α-cristobalite SiO2(101) with 4.9 single silanols per nm², reaction O-Hf(NEtMe)3* + H2S → O-Hf(NEtMe)2(SH)* + HNEtMe (co-reactant's ligand exchange; following O-H* + Hf(NEtMe)4 → O-Hf(NEtMe)3* + HNEtMe; the grafted Hf is bonded to one O and one OH of the surface), 1.63 nm² cell; ωB97M-V//r²SCAN+rVV10 (remark: r2SCAN+rVV10 missed its lab check on barriers; a lower path may exist; the saddle may be that of another motion); activation barrier (from the adsorbed state): 0.51 eV; transition-state energy (relative to the separated reactants): 0.05 eV; reverse barrier (from the adsorbed products): 0.71 eV; overall barrier (largest rise from any state to a later one, desorption included): 0.53 eV
silicon (100) surface in the 2×1 reconstruction with one chlorine atom at each end of every dimer, etch step (*Si)2SiCl2 + H2O(g) → (*Si)SiCl2(OH) + *SiH (H2O breaking the Si-Si back bond; once the site has reacted with 1 Cl2), 1.18 nm² slab model; rev-vdW-DF2//r²SCAN+rVV10 (remark: r2SCAN+rVV10 missed its lab check on barriers; includes the strain of a crowded layer); activation barrier (from the adsorbed state): 0.24 eV; transition-state energy (relative to the separated reactants): 0.10 eV; reverse barrier: 1.48 eV; overall barrier (largest rise from any state to a later one): 0.24 eV